Computed values

formula & space group & theory & Reuss bulk modulus at 300 K by a learned potential [GPa] \\
\hline
NbCoB2 & Pnma & a learned potential, Reuss's bound at 300 K, on a structure that the potential relaxed and DFT didn't & 275.1 \\
ScZr2Sn & Cmcm & a learned potential, Reuss's bound at 300 K, on a structure that the potential relaxed and DFT didn't & 95.8 \\
HfZr & Pmma & PET-OMAD, Reuss's bound at 300 K (on a structure that the potential relaxed and DFT didn't) & 92 \\
magnesium iridium beryllium boride (Mg$_2$Ir$_5$BeB$_2$) & No. 127 & a learned potential, Reuss's bound at 300 K, on a structure that the potential relaxed and DFT didn't & 230.2 \\
intermetallic CaAgBi & No. 62 & a learned potential, Reuss's bound at 300 K, on a structure that the potential relaxed and DFT didn't & 47.7 \\
intermetallic Na$_2$TmTl$_5$ & No. 123 & PET-OMat, Reuss's bound at 300 K (on a structure that the potential relaxed and DFT didn't) & 29 \\
intermetallic La$_2$Cd$_{17}$ & No. 166 & a learned potential, Reuss's bound at 300 K, on a structure that the potential relaxed and DFT didn't & 62.4 \\
titanium ruthenium boride (TiRuB) & No. 189 & PET-OMAD, Reuss's bound at 300 K (on a structure that the potential relaxed and DFT didn't) & 224 \\